Calculated properties

rev-vdW-DF2 run on the reaction OH* → H* + O* on Si-terminated ZrSi2(021) (axes c < a < b) (remark: not checked against measurements) finished: reaction energy at infinite separation of the adsorbed species = -0.61 eV
r2SCAN+rVV10 run on bare Si(100), with buckled dimers (p(2×2)), Ta atom (in Cl4Ta; bonded to 4 Cl, and to Si of the surface) of reacted TaCl5 (split into Cl4Ta (on Si) and Cl (on Si)), coverage 0.85 per nm² (remark: other products may be lower) finished: min. Ta-Cl bond distance = 2.26 Å, largest bond length d(Ta–Cl) = 2.62 Å, adsorbate–surface Ta–Si bond length = 2.49 Å, z − z(top heavy atom of the adsorbate-free surface) = 1.7 Å
transition-state theory with Eckart tunneling on ωB97M-V//ωB97X-D3(BJ) run on the gas-phase abstraction CuCl + SiCl3 → Cu + SiCl4 (remark: not checked against measurements; in ωB97M-V at 300 °C it's limited by collisions, so only an upper bound; overstated, as the saddle lies below the reactants) finished: decadic logarithm of the fraction of reactive collisions in the infinite-pressure limit at 100 °C = 0.0, decadic logarithm of the fraction of reactive collisions in the infinite-pressure limit at 200 °C = 0.0, decadic logarithm of the fraction of reactive collisions in the infinite-pressure limit at 300 °C = -0.1, decadic logarithm of the fraction of reactive collisions in the infinite-pressure limit at 400 °C = -0.3
ωB97M-V//r2SCAN+rVV10 run on HfF4(100), reaction Hf* + CO(g) → Hf(CO)* at a top Hf atom (originally bonded to 6 F), 1.52 nm² cell (remark: not checked against measurements) finished: ΔE_rxn for the ligand-uptake step = -0.49 eV
RPBE run on Mo (Im-3m), N interstitial (N_i) (remark: not checked against measurements) finished: formation energy relative to the most stable N site = 0.00 eV
PBEsol on HSE06 geometries run on α-quartz SiO2 (P3221), substitutional B on the Si site (BSi), charge +1, spin 1, about C2 symmetry, nucleus: O with 1 B at 1.47 Å and 1 Si at 1.69 Å, with the most spin, mean of 2 alike (remark: a lower, rearranged state exists; HSE06, which gave the structure, may spread the hole too far) finished: a_iso(¹⁷O) = -8.93 MHz, ¹⁷O anisotropic HFCC A_aniso (A∥ = A_iso + 2A_aniso) = -31.5 MHz, e²qQ/h for ¹⁷O = 7.08 MHz, atomic spin population (Voronoi partitioning) = 0.429 electrons
rev-vdW-DF2 run on Al/Ir-terminated IrAl(110) with adsorbed HN(CH3)2 finished: adsorption-induced change in zero-point energy = 0.07 eV, Bader charge on the adsorbate (net) = -0.07 e, work function shift on adsorption at 1 adsorbate per 1.02 nm² = -1.10 eV, maximum harmonic vibrational wavenumber of the adsorbate = 3276 cm^-1
PBE0-D3(BJ)//ωB97X-D3(BJ) run on gas-phase dissociation MoCp(CO)2(NO) → Mo(CO)2(NO) + Cp (remark: not checked against measurements; the double hybrid and the other functionals disagree) finished: dissociation energy at 0 K = 4.94 eV
rev-vdW-DF2 run on interstitial O at the coincidence interface of C54 TiSi2(001) with two sheets of graphene, one solute atom per 0.59 nm², matched at 1:4 surface cells, rotated by 0.1°, graphene strained by -2.8% and -3.4%, with a the shortest axis and c the longest (remark: the same calculation in r2SCAN missed its lab check; an idealized interface, with no sites tried inside the graphene) finished: Rice-Wang ΔW_sep per solute, solute retained on the cleaved TiSi2 surface (< 0 embrittling) = -0.20 eV
r2SCAN ΔSCF on r2SCAN+rVV10 geometries run on hydroxylated wurtzite ZnO(0001) with a bridging OH density of 5.6 × 10¹⁴ cm⁻², O atom (in ClMoO2; bonded to Mo) of the adsorbed product of the step O-H* + MoO2Cl2 → O-MoO2Cl* + HCl, 0.92 nm⁻² coverage (remark: not checked against measurements; the slab has an unscreened polarization field; the product may have lower forms) finished: ΔBE_initial(O 1s) vs. O bonded to Mo in MoO2Cl2(g) = -2.99 eV
r2SCAN+rVV10 with HSE06 band edges run on 2H-MoS2 (P63/mmc), substitutional Si on the Mo site (SiMo) finished: q_max (stable charge states) = 0.00 e, lowest charge state that is stable = -2 e
r2SCAN+rVV10 run on a free-standing (100) film of 5 cation layers cut from rock salt (Fm-3m) GaN, bare (remark: not checked against measurements; the k-mesh can miss a band edge) finished: ionisation energy I (mean of top and bottom faces) = 4.80 eV, E_vac − E_CBM averaged over both faces = 4.46 eV, calculated E_gap (counting any surface states) = 0.3 eV
RPBE//r2SCAN+rVV10 run on uncovered (110) surface of TiO2 in the rutile structure, etch step *OH + *OH → *O + H2O(g) (H2O forming from OH and a neighbouring OH; once the site has reacted with 2 HBr), cell area 1.15 nm² (remark: not checked against measurements; a better way to the gas may need less; sensitive to the slab's thickness; the initial surface may have a lower form) finished: max_(i<j) (Ej − Ei) along the reaction path, including desorption = 1.18 eV
transition-state theory on r2SCAN+rVV10 run on amorphous Si44N62H26 (a model of SiN:H at 20 at.% H concentration), reaction Si-H + HF → Si-F + H2 of one molecule with one Si-H bond, at one 1.48 Å bond selected for a low transition-state energy, attacked Si coordinated by H (1.48 Å) and three N (1.71, 1.76 and 1.79 Å), leaving H by 1 Si (remark: not checked against measurements; the glass is a bond-switching model; other bonds change too; the highest of 2 saddles; a higher saddle may lie on the way; no tunnelling or back reaction) finished: common logarithm of the preexponential factor A in s⁻¹ (T = 25 °C, zero-point contribution included) = 14.3, log10 of the rate constant in s⁻¹ from the pre-reaction complex at 400 °C = 0.1, log10 per-bond rate (s⁻¹, equilibrated with 1 bar of gas, 400 °C) = -0.2, common logarithm of the preexponential factor A in s⁻¹ (T = 400 °C, zero-point contribution included) = 13.6, log10 of the rate constant in s⁻¹ from the pre-reaction complex at 900 °C = 5.7, log10 per-bond rate (s⁻¹, equilibrated with 1 bar of gas, 900 °C) = 2.8
r²SCAN run on amorphous indium gallium zinc oxide with an atomic ratio of In:Ga:Zn = 5:1:3, O atom (bonded to 2 In and 2 Zn; 3.16 Å from the defect) at interstitial H (charge +1; as a hydroxyl; nearest metals Zn at 2.4 Å, In at 2.7 Å, In at 2.9 Å, In at 2.9 Å and In at 2.9 Å) (remark: such values missed their lab check; a learned potential made the glass; includes a lasting rearrangement of the glass) finished: ¹⁷O NMR quadrupolar coupling parameter C_Q = 2.08 MHz, electric field gradient asymmetry parameter = 0.58
GGA-PBEsol run on anatase cell of 8 TiO2 units in which boron replaces 1 of the titanium atoms and fluorine replaces 1 of the oxygen atoms, most stable configuration found, fully relaxed cell, P1 symmetry, ideal anatase axes with a ≤ b (remark: not checked against measurements; the cell is polar, so this may be a frozen ferroelectric's response; includes local shifts around the defects) finished: ionic polarisation (point-charge model, formal valences) = 21.9 μC/cm²
r²SCAN run on InGaZnO4 (amorphous, low density, 4.75 g/cm³), O atom (bonded to 3 In; 2.98 Å from the defect) at an O vacancy holding one H (charge -1; as H on metal; the missing O was bonded to 3 In; nearest metals In at 2.0 Å, In at 2.6 Å, In at 2.9 Å, Zn at 3.1 Å and In at 3.6 Å) (remark: not checked against measurements; a learned potential made the glass; metals trap two of the electrons, and in HSE06 such forms are almost never as stable as charge +1; without the cell's charged background, about 0.2 eV higher per unit of positive charge; with the core hole its sign may differ) finished: O 1s binding energy shift in the initial-state approximation, relative to the O mean in the pristine film = 0.09 eV, defect-induced initial-state shift in the O 1s binding energy of the same atom = 0.16 eV
HSE06 ΔSCF on r2SCAN geometries run on amorphous indium gallium zinc oxide with an atomic ratio of In:Ga:Zn = 2:1:1, In atom (with a share of the trapped electrons; neighbours O at 2.14, 2.28 and 2.31 Å; nearest metal In at 3.00 Å; 2.92 Å from the defect) at an O vacancy holding one H (charge -1; as H on metal; the missing O was bonded to 4 In; nearest metals In at 1.9 Å, In at 2.4 Å, In at 2.7 Å, In at 2.9 Å and In at 3.5 Å) (remark: not checked against measurements; a learned potential made the glass; it may ionize in a larger cell; metals trap two of the electrons, and in HSE06 such forms are almost never as stable as charge +1; without the cell's charged background, about 0.2 eV higher per unit of positive charge) finished: XPS chemical shift ΔEb of the In 3d level relative to its mean in the defect-free film = -0.87 eV
r2SCAN+rVV10 on r2SCAN geometries run on fluorinated monoclinic HfO2(-111), with 18.3 F per nm², one impact of a neutral 25 eV Ar atom, incident along the normal, aimed at a point 0.1 Å from the highest atom, which is F, on a line that passes 0.08 Å from F 1.8 Å above the top and 0.69 Å from Hf at the top, slab at 0 K (remark: not checked against measurements; one trajectory, not a mean) finished: energy of the relaxed post-impact slab and all outgoing species at rest, relative to the initial slab plus the isolated projectile = 1.27 eV
ωB97M-V//ωB97X-D3(BJ) run on gaseous ZrH2F⁻, triplet, anion of: fluorodihydridozirconium (remark: the singlet is spin-contaminated, so the true gap may differ much; a ground state's spin is unsure) finished: ΔE(triplet → singlet) excluding zero-point energy = 0.00 eV
LC-ωPBE-D3(BJ)/SMD//B3LYP-D4 run on aqueous Si-N bond scission in Si(NHSiH3)(OH)2-NHSiH3 (a cluster representing silicon nitride) by HF in the presence of H3O⁺, microsolvated by 3 additional H2O, c(preassociated etchant) = 1 mol/L, associative path (remark: this method missed its lab check; rough, as its top isn't a saddle; ωB97M-V's Si-N barriers are far below those from measured etch rates) finished: ΔG‡(25 °C, largest rise from reactants or any earlier minimum) = 41.3 kJ/mol, decadic logarithm of the Eyring–Polanyi rate per bond in s⁻¹ at 25 °C with the pre-formed etchant complex at 1 mol dm⁻³ = 5.6
RPBE + transition-state theory with a kT/h prefactor run on near-interface V_O in a HfO2/SiO2/Si(110) heterostructure, 0.3 Å into the amorphous SiO2 from interface 1, the upper (110) face of Si against SiO2, total charge 0, reaction: Si-Si + H2 → Si-H + H-Si (remark: one path at one site in one model; not checked against measurements) finished: base-10 logarithm of the zero-point-corrected forward rate in s⁻¹ at 125 °C = -3.4, base-10 logarithm of the zero-point-corrected forward rate in s⁻¹ at 400 °C = 3.5, zero-point-corrected log10 of the reverse reaction rate in s⁻¹ at 125 °C = -12.8, zero-point-corrected log10 of the reverse reaction rate in s⁻¹ at 400 °C = -2.0
DD-r2SCAN run on zircon-type HfSiO4, substitutional Al on the Si site (AlSi), spin magnetic moments of 1 and 0 μB in charge states 0 and -1, respectively (remark: the same atoms are lower as another defect) finished: ΔQ (0/-1) = 3.13 amu^½ Å, maximum atomic displacement between charge states 0 and -1 = 0.19 Å
r²SCAN run on polar orthorhombic (Pca21) Hf0.5Zr0.5O2 with Si on 6.25% of the cation sites and uncompensated vacancies on 1.56% of the O sites, stress-free, one quasi-random Hf15Zr15Si2O63 cell (remark: not checked against measurements; the polar phase is strongly distorted; uncertain, as one strain is very soft) finished: VRH bulk modulus = 177 GPa, modulus of rigidity (Hill average) = 68 GPa
HSE06-D3//r2SCAN+rVV10 run on acetic acid adsorbed on amorphous Al2O3 with 7.2 F per nm², coverage 0.90 × 10¹⁴ cm⁻², molecular state (remark: not checked against measurements; one small patch, and a learned potential made the glass; the surface is metastable, as it has a lower form) finished: adsorption energy E_ads (negative = exothermic) = -1.76 eV
r²SCAN run on amorphous indium gallium zinc oxide with an atomic ratio of In:Ga:Zn = 1:1:2, In atom (bonded to 5 O at 2.04 to 2.30 Å), defect-free quenched configuration #4 (remark: such values missed their lab check, which had only other elements; a learned potential made the glass) finished: ¹¹⁵In NQCC (C_Q) = 322 MHz, electric field gradient asymmetry parameter = 0.80
rev-vdW-DF2 run on HCl on clean TiC(100), coverage 0.82 per nm², reacted: split into Cl (on Ti) and H (on C), 1 Cl-H bond opened finished: shortest Cl(adsorbate)-Ti(surface) bond length = 2.54 Å
ωB97M-V/C-PCM//B3LYP-D4 run on the aqueous cleavage of the Ge-Ge bond of Ge(GeH3)3-GeH3 (a cluster model of germanium) by HF, 3 further explicit waters, etchant at 1 mol/L, direct path with no adduct (remark: this method missed its lab check) finished: G(reactant complex) − G(separated reactants) at 25 °C = 46.4 kJ/mol, ΔG(separated reactants → TS, 25 °C) for concerted Ge–F formation, Ge–Ge cleavage and 4 H transfers = 193.1 kJ/mol, Gibbs free energy of the product complex relative to the separated reactants at 25 °C = 61.8 kJ/mol
GGA-PBEsol run on Zn-Nb co-doped wurtzite GaN with 16.7% Zn and 8.33% Nb on the cation sites, relaxed lattice parameters and positions (zero stress), one Ga36Zn8Nb4N48 SQS, no configurational averaging (remark: not checked against measurements) finished: a-axis lattice parameter = 3.217 Å, unit-cell parameter c = 5.210 Å
LC-ωPBE run on an N dangling bond (backed by two Si) near the interface of Si3N4 on the polar faces of GaN, 2.7 Å into the amorphous Si3N4 from interface 1, the Ga face, (0001), of GaN against Si3N4, total charge 0, reaction: N• + H2 → N-H + H (remark: one path at one site in one model; the bonds that change differ from those named; the released atom ends up bonded, not free; not checked against measurements) finished: energy change from the isolated neutral dangling bond and gaseous H2 to the initial state = 0.97 eV, ΔETS vs. DB⁰ + H2(g) = 1.69 eV, relative energy of the final state (zero: separated neutral dangling bond and H2 gas molecule) = -0.66 eV, reaction energy from isolated reactants to isolated products = -0.36 eV
HSE run on an O vacancy near the interface of nitrided SiO2 on the polar faces of 4H-SiC, 4.3 Å into the amorphous SiO2 from interface 2, the C face, (000-1), of 4H-SiC against nitrided SiO2, at a site bonded to 2 Si (remark: one site in one model; one charge is only metastable; this method missed its lab check; includes rebonding) finished: optical transition level for charge +1 → 0 above EV of 4H-SiC = 3.59 eV, E(q = 0, geometry of q = +1) − E(q = 0, relaxed geometry) = 4.17 eV, ΔQ (+1/0) = 13.5 amu^½ Å
ωB97M-V/SMD//B3LYP-D4 with no outer waters run on aqueous-phase [Ni(NH2O)(H2O)5]+, octahedral, triplet, ligand bound by 1 amine N; ligand, in any protonation state: hydroxylamine finished: Ni partial atomic charge (IAO) = 1.36 e, partial charge of the coordinated NH2O group in the intrinsic atomic orbital basis = -0.60 e, mean q_IAO per H₂O ligand = 0.05 e, q_IAO(most positive H) = 0.434 e, unpaired spin population on the Ni atom = 1.75